Computed values

Calculations on substitutional Hg on the Ag site in CaAg$_{2}$S$_{2}$ (space group P$\bar{3}$m1) (substituted fraction x = 1/18) with r2SCAN yield a net magnetic moment of the simulation cell (spin only) of 0.926 μ_B and a maximum local spin moment of 0.196 μ_B.
With LDA, we obtain for a neutral As monovacancy (site 4 of 8) in In$_{3}$Ga$_{3}$Al$_{2}$As$_{8}$ (space group R3m) (supercell of 64 atoms) (remark: doubtful) a net magnetic moment of the simulation cell (spin only) of 0.000 μ_B and a maximum local spin moment of 0.000 μ_B.
Calculations on a neutral In monovacancy in InPO$_{4}$ (space group I4$_{1}$/amd) (supercell of 36 atoms) with r²SCAN+D3(BJ)-ATM yield a net magnetic moment of the simulation cell (spin only) of 3 μ_B and a maximum local spin moment of 0.396 μ_B.
With r²SCAN+rVV10, we obtain for substitutional S on the F site in TlMnAlF$_{6}$ (space group P312) (substituted fraction x = 1/18) a net magnetic moment of the simulation cell (spin only) of 14 μ_B and a maximum local spin moment of 4.420 μ_B.
With WC, we obtain for substitutional Mn on the Zn site in Ba$_{2}$ZnO$_{3}$ (space group C2/c) (substituted fraction x = 1/4) a net magnetic moment of the simulation cell (spin only) of 5 μ_B.
Calculations on substitutional Si on the P site in Fr$_{4}$ZnP$_{2}$ (space group R$\bar{3}$m) (substituted fraction x = 1/8) with optB86b-vdW yield a net magnetic moment of the simulation cell (spin only) of 1 μ_B and a maximum local spin moment of 0.167 μ_B.
With PBEsol, we obtain for a neutral Sb interstitial in Gd5Sb3 (space group P63/mcm) (32-atom cell) (remark: doubtful) a net magnetic moment of the simulation cell (spin only) of 147.6 μ_B.
With PBEsol, we obtain for a neutral Ni-on-Ti antisite defect in HfTi$_{3}$Ni$_{4}$Si$_{4}$ (space group P$\bar{4}$3m) (supercell of 24 atoms) (remark: doubtful: the moment doesn't fit the electron count, so bands are partly filled on this k-mesh) a net magnetic moment of the simulation cell (spin only) of 2.487 μ_B and a maximum local spin moment of 0.787 μ_B.
Calculations on substitutional Zn on the Ag site in RbAg$_{2}$PS$_{2}$Se$_{2}$ (space group C2) (substituted fraction x = 1/8) with PBEsol (remark: doubtful: the moment doesn't fit the electron count, so bands are partly filled on this k-mesh) yield a net magnetic moment of the simulation cell (spin only) of 0.833 μ_B and a maximum local spin moment of 0.172 μ_B.
Calculations on substitutional Cu on the Mg site (site 2 of 3) in Mg$_{5}$Zn$_{3}$O$_{8}$ (space group R$\bar{3}$m) (x_Cu = 6.67%) with CAM-B3LYP yield a net magnetic moment of the simulation cell (spin only) of 1 μ_B and a maximum local spin moment of 0.773 μ_B.
Calculations on substitutional In on the Cd site in BaCdOSe (space group P6$_{3}$mc) (substituted fraction x = 1/8) with LMBJ (remark: doubtful: the moment doesn't fit the electron count, so bands are partly filled on this k-mesh) yield a net magnetic moment of the simulation cell (spin only) of 0.777 μ_B and a maximum local spin moment of 0.198 μ_B.
Calculations on a neutral Zn vacancy in Mg2CdZnTe4 (space group I-42m) (32-atom cell) with PBEsol+D3(BJ) (remark: doubtful) yield a net magnetic moment of the simulation cell (spin only) of 0.262 μ_B and a maximum local spin moment of 0.070 μ_B.
Calculations on substitutional Sn on the Ga site in In$_{3}$GaAs$_{4}$ (space group P3m1) (substituted fraction x = 1/4) with HSE03 (remark: doubtful) yield a net magnetic moment of the simulation cell (spin only) of 0.000 μ_B and a maximum local spin moment of 0.000 μ_B.
Calculations on a neutral Ga vacancy (next to 4 Au and 8 Rh) in FeRh4AuGa2 (space group P4/mmm) (32-atom cell) with PBEsol (remark: doubtful) yield a net magnetic moment of the simulation cell (spin only) of 16.59 μ_B.
Calculations on substitutional In on the Sr site (5-fold site) in Sr$_{3}$Sn$_{2}$O$_{7}$ (space group Cmcm) (substituted fraction x = 1/6) with r2SCAN (remark: doubtful) yield a net magnetic moment of the simulation cell (spin only) of 0.375 μ_B and a maximum local spin moment of 0.127 μ_B.
With PBEsol, we obtain for Co substituting for Ni (site 3 of 3) in CrNi7 (space group P-6m2) (1 in 21) (remark: doubtful) a net magnetic moment of the simulation cell (spin only) of 8.142 μ_B.
With r2SCAN, we obtain for a neutral Ta monovacancy in AgTaO$_{3}$ (space group R$\bar{3}$c) (supercell of 40 atoms) a net magnetic moment of the simulation cell (spin only) of 1 μ_B and a maximum local spin moment of 0.365 μ_B.
With r2SCAN, we obtain for a neutral Ga monovacancy in GaAl$_{2}$As$_{3}$ (space group Cmc2$_{1}$) (supercell of 72 atoms) (remark: doubtful: the moment doesn't fit the electron count, so bands are partly filled on this k-mesh) a net magnetic moment of the simulation cell (spin only) of 2 μ_B and a maximum local spin moment of 0.345 μ_B.
Calculations on Sb substituting for Ge (site 1 of 2) in YGe2NbO8 (space group I-4m2) (1 in 6) with PBEsol (remark: doubtful) yield a net magnetic moment of the simulation cell (spin only) of 0.108 μ_B and a maximum local spin moment of 0.022 μ_B.
With r²SCAN+rVV10, we obtain for a neutral Ge monovacancy (site 1 of 2) in Ge$_{3}$SiC$_{4}$ (space group P$\bar{6}$m2) (supercell of 32 atoms) a net magnetic moment of the simulation cell (spin only) of 4 μ_B and a maximum local spin moment of 0.815 μ_B.
With MS0, we obtain for a neutral As self-interstitial in In$_{4}$Ga$_{3}$PAs$_{6}$ (space group P1) (supercell of 28 atoms) (remark: doubtful) a net magnetic moment of the simulation cell (spin only) of 0.223 μ_B and a maximum local spin moment of 0.049 μ_B.
Calculations on substitutional Mn on the Rh site in KRhSe$_{2}$ (space group R3m) (x_Mn = 25%) with optB88-vdW yield a net magnetic moment of the simulation cell (spin only) of 4 μ_B and a maximum local spin moment of 3.824 μ_B.
Calculations on substitutional As on the O site (next to 2 Ni and 1 W) in wolframite NiWO$_{4}$ (substituted fraction x = 1/16) with GAM (remark: not the ground state; doubtful: the moment doesn't fit the electron count, so bands are partly filled on this k-mesh) yield a net magnetic moment of the simulation cell (spin only) of 6.28 μ_B and a maximum local spin moment of 1.481 μ_B.
Calculations on a neutral H monovacancy in Ca$_{2}$NH (space group R$\bar{3}$m) (supercell of 28 atoms) with PBEsol yield a net magnetic moment of the simulation cell (spin only) of 1 μ_B and a maximum local spin moment of 0.020 μ_B.
With r2SCAN, we obtain for substitutional Se on the Br site in Cs$_{4}$Cl$_{3}$Br (space group Pm$\bar{3}$m) (substituted fraction x = 1/4) a net magnetic moment of the simulation cell (spin only) of 1 μ_B.
With BEEF-vdW, we obtain for Co substituting for Ti in TiS3 (space group P21/m) (25% Co) a net magnetic moment of the simulation cell (spin only) of 1 μ_B and a maximum local spin moment of 0.593 μ_B.
Calculations on substitutional Ge on the N site (site 3 of 5) in Y$_{2}$Sc$_{3}$In$_{3}$N$_{8}$ (space group C2/m) (substituted fraction x = 1/16) with LDA (remark: doubtful: the moment doesn't fit the electron count, so bands are partly filled on this k-mesh) yield a net magnetic moment of the simulation cell (spin only) of 0.620 μ_B and a maximum local spin moment of 0.313 μ_B.
With LDA, we obtain for a neutral Sb-on-Ga antisite defect (site 4 of 6) in Ga$_{6}$AlSb$_{7}$ (space group Cm) (supercell of 42 atoms) (remark: doubtful) a net magnetic moment of the simulation cell (spin only) of 0.378 μ_B and a maximum local spin moment of 0.085 μ_B.
With optPBE-vdW, we obtain for substitutional Te on the vanadium site in alpha-V$_{2}$O$_{5}$ (space group Pmmn) (substituted fraction x = 1/8) (remark: doubtful) a net magnetic moment of the simulation cell (spin only) of 0.499 μ_B and a maximum local spin moment of 0.090 μ_B.
Calculations on substitutional Rh on the Ge site in α-cristobalite GeO$_{2}$ (substituted fraction x = 1/8) with MGGAC yield a net magnetic moment of the simulation cell (spin only) of 1.003 μ_B and a maximum local spin moment of 0.645 μ_B.
With PBEsol, we obtain for substitutional vanadium on the In site in tetragonal AgInS$_{2}$ (substituted fraction x = 1/10) a net magnetic moment of the simulation cell (spin only) of 1.926 μ_B and a maximum local spin moment of 1.544 μ_B.
Calculations on Te substituting for Cl (site 1 of 2) in CaHCl2 (space group P-1) (1 in 20) with PBEsol+D3(BJ) yield a net magnetic moment of the simulation cell (spin only) of 1 μ_B and a maximum local spin moment of 0.429 μ_B.